Within GGA-PBEsol, Hf3ZrO2S2 (space group No. 156) is found to have a bulk modulus of 187 GPa.

Within GGA-PBEsol, Cu2InBTeSe3 (space group P1) is found to have a bulk modulus of 72 GPa.